At the r2SCAN on r2SCAN+rVV10 geometries level, intact adsorbed BuNH2 on hydroxylated anatase TiO2(001), with 4.7 terminal OH per nm² (coverage 0.78 per nm²) (remark: the real surface's full reconstruction is left out; at best metastable, as a reacted form is lower) shows a change in the vacuum energy level from the adsorbate-free to the adsorbate-covered surface of -0.64 eV.
At the rev-vdW-DF2 level, Ag in place of one Ti atom 4.5 Å below the Si-terminated C49-TiSi2(021) surface (axes a < c < b) (remark: the real surface would probably be partly covered by its own adatoms) shows a z(Ag) − z(top atoms of clean surface) of -3.71 angstrom, an Ag off-centering distance of 0.76 angstrom, a distance between Ag and the closest Si atom of 2.48 angstrom, a Bader effective charge of Ag of -0.35 e and a maximum host-atom displacement Δr_max of 0.63 angstrom.
At the HSE06 level, the Cl(O)-N(O) complex in monoclinic zirconia (space group P2₁/c) (charge +1, spin 1/2, on the O site with 3 Zr at a mean 2.09 Å and the O site with 3 Zr at a mean 2.09 Å, about C1 symmetry, nucleus: Zr with 5 O at 2.04 to 2.24 Å, 1 N at 2.16 Å and 1 Cl at 2.63 Å, 2.16 Å from the atom with the most spin) (remark: this charge is never the stable one) shows a net spin within the atom's Voronoi cell of -0.006 electrons, a l = 0 projected spin population in the atom's PAW sphere of -0.003 electrons, a d-orbital spin population in the atom's PAW sphere of -0.008 electrons and a f-orbital spin population in the atom's PAW sphere of 0.001 electrons.
According to harmonic transition-state theory on r2SCAN+rVV10//rev-vdW-DF2, the reaction Ru(C2H5)Cp(CO)2* → Ru(C2H4)Cp(CO)2* + H* on Ru(10-15) precovered with 8.9 O per nm² (1.69 nm² cell) (remark: the same calculation in rev-vdW-DF2 missed its lab check on clean surfaces' barriers; the layer rearranges into a higher form than its reference, and a lower one may exist; the layer has a lower arrangement that the search missed; the search may have missed a lower arrangement of the layer; may be too fast, as any rise to the separated fragments isn't counted; further bonds break past the saddle) has a lg(k_fwd/s⁻¹) at 200 °C of -1.1, a lg(k_fwd/s⁻¹) at 300 °C of 1.3 and a lg(k_fwd/s⁻¹) at 400 °C of 2.9.
At the r²SCAN level, vacancy-mediated migration of Zr in Ti₃SiC₂ (titanium silicon carbide) (space group P6₃/mmc) (on Si's site, paired with a vacancy of Si) shows a Bader charge on Zr in the most stable configuration of 0.39 e, a μ(Zr) in the lowest-energy state of 0 μB, a ΔV_rel (ground state) of 7.0 Å³, a shortest Zr-Ti distance in the lowest-energy state of 2.73 angstrom and a shortest Zr-Si distance in the lowest-energy state of 2.94 angstrom.
At the one-shot HSE06 on r2SCAN+rVV10 orbitals and geometries level, an unsupported 6-cation-layer ZrO₂ (001) slab cleaved from the monoclinic P21/c phase (2×1 cell, bare, doped with 1 Ti for Zr per 54 Å² cell, dopants in the middle layers) (remark: not checked against measurements; the k-mesh can miss a band edge) shows an ionisation energy I measured to the upper of the slab's two vacuum levels of 8.93 eV, an IP (surface with the lower vacuum level) of 8.87 eV, an electron affinity of the surface with the higher vacuum level of 3.64 eV, an electron affinity (EA) on the lower-vacuum-level side of 3.59 eV and a theoretical bandgap (counting any surface states) of 5.3 eV.
At the optB88-vdW on rev-vdW-DF2 geometries level, an ordered monolayer of the alcohol C8H18O (R-OH → RO* + H*, R = octyl, H* on a surface anion) on clean AlN(101̄0) surface (remark: this kind of calculation missed its lab check) shows a packing density with the lowest energy per molecule among 2.59, 3.24 and 4.32 of 3.24 molecules/nm².
According to r²SCAN, an O atom (bonded to 3 Ga; 3.76 Å from the defect) at an O vacancy (charge +2; the missing O was bonded to 1 Ga and 2 Zn; nearest metals Ga at 2.3 Å, Zn at 2.4 Å, Zn at 2.9 Å, Ga at 2.9 Å and Ga at 3.1 Å) in amorphous oxide of Ga and Zn in the atomic ratio 1:1 (remark: such values missed their lab check; a learned potential made the glass) has a ¹⁷O NMR quadrupolar coupling parameter C_Q of 6.36 MHz and an asymmetry parameter of the nuclear quadrupole interaction of 0.35.
At the r2SCAN molecular dynamics level, one impact of a neutral 50 eV Ar atom on bare Cu(111) (incident at 55° from the normal, on a line that passes 1.03 Å from Cu at the top and 1.82 Å from Cu at the top, slab at 0 K, depths below the host's highest atom, negative above it) (remark: one trajectory, not a mean) shows a depth of the incident particle at 26.1 fs of -1.62 angstrom, a depth of the incident particle at 30.6 fs of -1.31 angstrom, a depth of the incident particle at 31.6 fs of -1.26 angstrom, a depth of the incident particle at 45.8 fs of -1.32 angstrom, a depth of the incident particle at 66 fs of -2.29 angstrom and a depth of the incident particle at 80.8 fs of -3.16 angstrom.
At the RPBE + transition-state theory with r2SCAN vibrations level, CaSi2 (space group R-3m) (0.2 at.% excess Ca) (remark: the same calculation in r2SCAN missed its lab check on diffusion in compounds; a lower path may exist) shows a log10[D_f.u. (cm² s⁻¹)] for net mass transport, not tracer diffusion, at 300 °C, ⊥ c of -23.5 and a log10[D_f.u. (cm² s⁻¹)] for net mass transport, not tracer diffusion, at 400 °C, ⊥ c of -19.5.
According to r2SCAN+rVV10 on r2SCAN geometries, a single interstitial Ir atom in a-Nb₂O₅ (mean over cells' lowest sites) (remark: not checked against measurements; a learned potential made the glass; a charge between them is left out, as it didn't stay on the guest) has a (1+/1-) thermodynamic transition level above the valence band edge of 2.73 eV.
At the HISS level, a vacant O site near the interface of (001)-oriented monoclinic ZrO₂ on amorphous SiO₂ (4.6 Å into the amorphous SiO2 from interface 2, at a site bonded to 2 Si) (remark: one site in one model; a metastable level in HSE06; the same calculation in HSE06 missed its lab check) shows a thermodynamic transition level ε(+1/0) referenced to the valence band maximum of monoclinic ZrO₂ of 2.09 eV.
According to optB88-vdW//rev-vdW-DF2, the reaction Ti(CH3)Cl3* → Ti(CH2)Cl3* + H* on Al-terminated γ-TiAl(110) precovered with 6.6 C2H5 per nm² (1.37 nm² cell) (remark: the same calculation in rev-vdW-DF2 missed its lab check on clean surfaces' barriers; the surface itself rearranges; the layer rearranges into a higher form than its reference, and a lower one may exist; may include a further rebuilding of the surface; it binds differently on the clean surface) has a transition-state destabilisation relative to the clean surface, both energies referenced to the gas (positive = less stable) of 3.19 eV.
At the r2SCAN+rVV10 with HSE06 band edges level, interstitial W in Al4Sb3As (space group P-43m) (an ordered alloy) (remark: a lower state may be missing; such peaks were too low in GaN) shows a luminescence band maximum for radiative capture of a hole by the defect with charge 0 of 0.69 eV.
At the PBEsol on HSE06 geometries level, an Ag(In) center in bixbyite indium oxide (space group Ia3̄) (charge -1, spin 1/2, on the In site with 6 O at a mean 2.19 Å, about C2 symmetry, nucleus: In with 6 O at 2.14 to 2.24 Å, 3.77 Å from the atom with the most spin, mean of 2 alike) (remark: the sign means little, as η is near 1) shows a ¹¹⁵In nuclear quadrupole coupling constant of 83.6 MHz.
At the r2SCAN+rVV10 level, the etch step (*Ge)GeF3 + Br(g) → *Ge• + GeBrF3(g) (Br• breaking the last Ge-Ge back bond; once the site has reacted with 2 F2) on Ge(110) covered by 1 ML F (one per top Ge atom) (1.36 nm² cell) (remark: this method missed its lab check on barriers; semilocal DFT tends to lower or remove radicals' barriers; without the halogen atom's spin-orbit coupling) shows an energy of the TS referenced to the separated reactants of 0.09 eV.
At the harmonic transition-state theory on optB88-vdW//rev-vdW-DF2 level, the reaction H2* + Cl* → HCl* + H* on Ni/Si-terminated NiSi(010) (axes b < a < c) (remark: the same calculation in rev-vdW-DF2 missed its lab check on barriers) shows a log10 of the forward rate constant in s⁻¹ at 200 °C, per site at unit coverages of 3.5, a log10 of the forward rate constant in s⁻¹ at 300 °C, per site at unit coverages of 5.0, a log10 of the forward rate constant in s⁻¹ at 400 °C, per site at unit coverages of 6.0 and a log10 of the reverse rate coefficient in s⁻¹ per surface site at 300 °C, for unit coverages of the reacting species of 10.3.
At the HSE06 level, interstitial H near the interface of orthorhombic Hf0.5Zr0.5O2(100) on amorphous Al2O3 (1.4 Å into the orthorhombic Hf0.5Zr0.5O2 from interface 1, bonded to 1 O + 1 Zr at charge +1, bonded to 2 Hf + 1 Zr at charge -2) (remark: one site in one model; the H stays a proton, with its electrons on the stack's own atoms) shows a net magnetic moment (spin only) in charge state 0 of 1 μB, a d_min of the H atom (bond to O, q = 0) of 0.997 angstrom, an IAO partial charge on H (charge state 0) of 0.34 e and a Hirshfeld spin population of the most spin-polarized atom, Zr, charge state 0 of 0.28 μB.
According to r2SCAN+rVV10, polar orthorhombic (Pca21) HfO2 with Al on 9.38% of the cation sites and V on 9.38% of the cation sites (stress-free, one quasi-random Hf26Al3V3O64 cell, single domain, axis 1 the long one and 3 along the polarization as counted from fluorite) (remark: not checked against measurements) has a piezo coefficient d31 of -19.9 pm/V, a piezo coefficient d32 of -4.9 pm/V, a piezo coefficient d15 of -33.9 pm/V and a piezo coefficient d24 of 10.2 pm/V.
According to PBEsol on HSE06 geometries, the Mg(Hf)-N(O) complex in ferroelectric orthorhombic hafnium oxide (charge +2, spin 1/2, on the O site with 3 Hf at a mean 2.10 Å, about C1 symmetry, nucleus: Mg with 6 O at 1.93 to 2.36 Å and 1 N at 2.29 Å, part of the defect, 2.29 Å from the atom with the most spin) (remark: the electron may be partly the host's own; the isotropic part lacks core polarization) has an isotropic part of the ²⁵Mg hyperfine tensor of 1.00 MHz and an axial component b of the ²⁵Mg hyperfine tensor (A_∥ = A_iso + 2b) of 0.20 MHz.
At the HSE06 on r2SCAN geometries level, an O atom (bonded to 2 Ga and 1 Zn; 3.74 Å from the defect) at interstitial H (charge -1; as a hydroxyl; nearest metals Ga at 2.4 Å, Zn at 2.5 Å, Ga at 2.8 Å, In at 2.8 Å and Zn at 3.0 Å) in a-InGaZnO (In:Ga:Zn = 1:4:1) (remark: such values missed their lab check; a learned potential made the glass; metals trap two of the electrons, and in HSE06 such forms are almost never as stable as charge +1) shows a ¹⁷O NMR quadrupolar coupling parameter C_Q of 4.57 MHz.
According to rev-vdW-DF2, a bilayer of α-In2Se3-type Ga2S3 (fourfold side down) sliding from AbBcA BcCaB to AbBcA CaAbC stacking (sites lettered from the bottom, anions in capitals) (remark: not checked against measurements; this method probably binds layers somewhat too strongly) has an interlayer binding energy (in AbBcA BcCaB stacking) of 16.73 meV/Å².
According to harmonic transition-state theory on rev-vdW-DF2, the reaction O2* → 2 O* on Al-terminated NiAl(100) (remark: this method missed its lab check on barriers; the path may rise further; it probably has a faster way to split; only an estimate, as no saddle converged) has a lg(k_fwd/s⁻¹) at 200 °C of 12.3, a lg(k_fwd/s⁻¹) at 300 °C of 12.3, a lg(k_fwd/s⁻¹) at 400 °C of 12.3, a log10 of the reverse rate coefficient in s⁻¹ per surface site at 300 °C, for unit coverages of the reacting species of -27.0 and a log10 of the probability of reaction per surface impingement from the gas at 300 °C of 0.0.
At the LC-ωPBE-D3(BJ)/SMD//B3LYP-D4 level, aqueous H₂F₃⁻ scission of the Si-O bond of Si(OH)₂-O within the cyclic cluster Si(OH)₂O(SiH₂O)₄, a SiO₂ model (3 further explicit waters, etchant at 1 mol/L, associative path) (remark: this method missed its lab check) shows a Gibbs free energy of association of the separated reactants into the reactant complex at 25 °C of 11.2 kJ/mol, a relative Gibbs energy of TS1 (Si-F bond forming and H transfer, 25 °C, separated reactants taken as zero) of 46.0 kJ/mol, a ΔG(separated reactants → intermediate adduct) at 25 °C of 30.5 kJ/mol, a Gibbs energy change from the separated reactants to transition state 2 (Si–O bond scission accompanied by 2 hydrogen transfers) at 25 °C of 41.7 kJ/mol and a G(product complex) − G(separated reactants) at 25 °C of 7.2 kJ/mol.
At the HSE06 on r2SCAN geometries level, an O atom (bonded to 1 In and 2 Ga; 3.91 Å from the defect) at interstitial H (charge +1; as a hydroxyl; nearest metals Ga at 2.5 Å, Ga at 2.6 Å, In at 2.7 Å, Ga at 3.2 Å and Ga at 3.4 Å) in amorphous oxide of In and Ga in the atomic ratio 1:5 (remark: such values missed their lab check; a learned potential made the glass; includes a lasting rearrangement of the glass) shows a ¹⁷O NMR quadrupolar coupling parameter C_Q of 4.83 MHz.
According to collision-limit rate theory on r2SCAN-D4//ωB97X-D3(BJ), the gas-phase protolysis ScCp2Cl + HBr → ScCp2Br + HCl (remark: the same calculation in ωB97M-V missed its lab check on rates; no saddle was found, and the real rate may be far lower) has a log10 of an upper bound on the high-pressure-limit rate coefficient in cm³ molecule⁻¹ s⁻¹ at 100 °C of -9.8, a log10 of an upper bound on the high-pressure-limit rate coefficient in cm³ molecule⁻¹ s⁻¹ at 200 °C of -9.8, a log10 of an upper bound on the high-pressure-limit rate coefficient in cm³ molecule⁻¹ s⁻¹ at 300 °C of -9.8 and a log10 of an upper bound on the high-pressure-limit rate coefficient in cm³ molecule⁻¹ s⁻¹ at 400 °C of -9.8.
At the PBEsol level, Ba/W co-doped tetragonal ZrO₂ (P42/nmc) with 6.25% Ba and 6.25% W on the cation sites (stress-free, one quasi-random Zr28Ba2W2O64 cell) (remark: the same calculation in r2SCAN+rVV10 missed its lab check; the tetragonal cell is distorted, and is tetragonal only on average) shows an energy difference from the polar Pca2_1 phase, E − E(Pca2_1) of -24.0 meV per formula unit.
At the r2SCAN ΔSCF on r2SCAN+rVV10 geometries level, a surface O atom (bonded to 2 Ga, and to Si of the adsorbate; level with the adsorbate-free surface's top heavy atom) beside reacted Si2H6 (split into H5Si2 (on O) and H (on Ga)) on bare (010)-oriented β-Ga₂O₃ surface (coverage 0.73 per nm²) (remark: its lab check passed, but had no case like this; the surface is metastable, as it has a lower form; other products may be lower) shows a binding energy E_b of the oxygen 1s level with respect to the vacuum level of the surface without adsorbates (calibrated to one measured line) of 537.44 eV, an O 1s core-level shift with respect to the substrate line of 1.10 eV, a ΔBE_initial(O 1s) vs. substrate peak of 0.84 eV and a final-state (screening) contribution to the O 1s binding energy shift from the substrate line of 0.26 eV.
According to HSE06 on r2SCAN geometries, a single interstitial Co atom in a-GeSe (charge +3, Fermi level at mid-gap, mean over cells' lowest sites) (remark: not checked against measurements; a learned potential made the glass; an electronic state is unsure) has a solution energy (atomic Co reference) of -2.57 eV.
At the PBEsol level, the band of the O-H stretch of OH bonded to Si (mixed with the O-H stretch of weakly hydrogen-bonded OH bonded to Si; one mode per cell) at the reacting site after the step O-SiMe3* + AlMe3 → O-AlMe2* + SiMe4 (earlier: SiMe3(NMe2) binds at O-H and loses NMe2 as HNMe2) on α-cristobalite SiO₂(101) surface with 4.9 single silanol groups per nm² (1.6 nm² cell) (remark: such values missed their lab check in r2SCAN+rVV10; the product may have lower forms) shows a harmonic wavenumber of 3629 cm-1.
According to DD-r2SCAN, Al on Si's site next to Mg on Si's site in β-Si3N4 (space group P63/m) (in its lowest form at each charge) (remark: not checked against measurements) has a (0/1-) thermodynamic transition level above the valence band edge of 1.09 eV, a pressure dependence of the (0/-1) level above E_V, d(E_T − E_V)/dP of -1 meV/GPa and a pressure coefficient of E_C − ε(0/-1) of 15 meV/GPa.
At the HSE06 level, P on Si's site next to Y on Hf's site in HfSiO4 (space group I41/amd) (charge +1, spin 1/2, about Cs symmetry, nucleus: P with 4 O at 1.53 to 1.54 Å, part of the defect, 5.28 Å from the atom with the most spin) (remark: the isotropic part lacks core polarization) shows a ³¹P HFC A_xx (principal value of smallest magnitude) of -0.17 MHz, a ³¹P hyperfine parameter A_yy (principal value of intermediate magnitude) of -0.18 MHz and a ³¹P A-tensor principal component of greatest magnitude of 0.30 MHz.